DFT results

r2SCAN predicts that the Na-Pt compound Na2Pt in P6/mmm, no. 191 has a net magnetization of 0.0 μB/atom.
r2SCAN+rVV10 gives RbNaCd2Sb2 in P-3m1 a net magnetization of 0.0 μB/atom.
r2SCAN gives Ti2BC in P-3m1, no. 164 a net magnetization of 0.0 μB/atom.
r2SCAN predicts that Cs2LiAsO4 in Cmc2_1, no. 36 has a net magnetization of 0.0 μB/atom.
r2SCAN predicts that LuHfO3F in P-1, no. 2 has a net magnetization of 0.0 μB/atom.
r2SCAN predicts that the La-Ir-Sn compound LaIrSn in P-62m, no. 189 has a net magnetization of 0.0 μB/atom.
r2SCAN gives Fe7N in C2/m a net magnetization of 2.3 μB/atom.
r2SCAN gives La2NiN (lanthanum nickel nitride) in Cmcm, no. 63 a net magnetization of 0.0 μB/atom.